## Mg3ZnSeS2Te [Fmm2]
HSE06 hybrid DFT results
relative energy taking the Pmm2 atomic ordering with 57% unlike-species pairs as zero: -10.51 meV atom⁻¹